Computed values

TiSc4Sb5, (001) slab, ~14 Å slab cut parallel to the {100} planes of the cubic parent structure / v2-sregTM / work function Φ: 4.22 eV
AlGa2Ni2, (11-20) slab, thickness: approx. 8 Å, indexing: ordered cell, substitution: Si for outermost Al / HISS / work function Φ: 5.02 eV
Zn2MgSr (R-3m, No. 166), (11-20) surface, 6.9 Å thick film / DFT-r2SCAN / work function Φ: 3.58 eV
Al2Ru3Ti, (010) slab, ~13 Å slab cut parallel to the {110} planes of the cubic parent structure / DFT-r2SCAN / work function Φ: 4.75 eV
Mg3TaPd4 (P4/mmm), (110) surface, 8.3 Å film / DFT-r2SCAN / work function Φ: 4.14 eV
AuPd2RhMg4 (R-3m, No. 166), (11-20) surface, 11.1 Å thick film / rev-vdW-DF2 / work function Φ: 4.39 eV
TcCs2F6 (P-3m1, No. 164), (11-20) surface, 6.2 Å thick film / DFT-r2SCAN / work function Φ: 3.77 eV
Cu7Ag, (100) slab, ≈7 Å thick, Ag → Ti substitution at the outermost Ag sites / DFT-HSE06 / work function Φ: 4.34 eV
MoY6Sb2 (P-62m, No. 189), (10-10) surface, 21.0 Å thick film / DFT (LDA) / work function Φ: 3.21 eV
Mo2W3Nb (Imma, No. 74), (001) surface, 9.0 Å thick film / r²SCAN+SOC / work function Φ: 4.65 eV
Cu3La2Ca (P4/mmm, No. 123), (110) surface, 10.0 Å thick film / DFT-HSE06 / work function Φ: 2.75 eV
TaZrHf2S8 (C2/m, No. 12), 2D form, 1-layer / HISS+SOC / work function Φ: 5.24 eV
ordered Zr0.5Ti0.5Te2 (C2/m, No. 12), 2D form, 2 layers thick / vdW-DF3-opt2 (remark: doubtful) / work function Φ: 5.11 eV
CuNb2, (001) slab, ≈9 Å thick, Nb → Zr substitution at the outermost Nb sites / DFT-HSE06 / work function Φ: 4.08 eV
IrCsS2 (P63/mmc, No. 194), (11-20) surface, 3.8 Å thick film / DFT-PBEsol (remark: doubtful) / work function Φ: 2.45 eV
Y4RuNi3 (P4/mmm), (110) surface, 11.8 Å film / DFT-HSE06 / work function Φ: 3.29 eV
RuTi4 (R-3m, No. 166), (10-10) surface, 5.1 Å thick film / DFT-r2SCAN / work function Φ: 3.42 eV
InSrBa (F-43m, No. 216), (110) surface, 14.4 Å thick film / DFT-r2SCAN / work function Φ: 2.71 eV
InRh2Fe (Fm-3m, No. 225), (110) surface, 6.5 Å thick film / vdW-DF-cx / work function Φ: 4.54 eV
L21 InAu2Th, (110) surface, 12.5 Å thick film / OFR2 / work function Φ: 3.91 eV
Al5Co (P-3m1, No. 164), (11-20) surface, 8.4 Å thick film / HISS (remark: doubtful) / work function Φ: 3.92 eV
AgPdF4 (C2/m, No. 12), (100) surface, 14.3 Å thick film / DFT-HSE06 (remark: doubtful) / work function Φ: 6.97 eV
In3Al2As4Sb (Imm2), (010) surface, 6.4 Å film / PBEsol+D3 (remark: doubtful) / work function Φ: 4.67 eV
Ge3Se4 (C2/m, No. 12), (010) surface, 9.3 Å thick film / PBEsol+D3(BJ) / work function Φ: 4.98 eV
InTeS (Cmcm), (010) surface, 13.8 Å film / DFT-r2SCAN / work function Φ: 6.14 eV
IrNb, (001) slab, ≈10 Å thick, Nb → Hf substitution at the outermost Nb sites / rMS-RPBEl / work function Φ: 3.83 eV
Fe2B (I4/mcm), (100) surface, 10.0 Å film / DFT-r2SCAN (remark: doubtful) / work function Φ: 3.37 eV; vs lab value: Fe2B (I4/mcm): work function = 3.3 eV
Tl3Sr, (111) slab, ≈8 Å thick, Sr → La substitution at the outermost Sr sites / LDA+SOC / work function Φ: 3.65 eV
In2CuLa, (001) slab, thickness: approx. 11 Å, indexing: ordered cell, substitution: Al for outermost In / DFT-HSE06 / work function Φ: 4.01 eV
AgAu (Pmma, No. 51), (110) surface, 12.2 Å thick film / AM05 / work function Φ: 4.55 eV
Au2Al, (110) film, about 10 Å thick, with Cu for the outermost Au / DFT (LDA) / work function Φ: 4.68 eV
BaCuGe3 (I4mm), (100) surface, 9.0 Å film / TM / work function Φ: 3.51 eV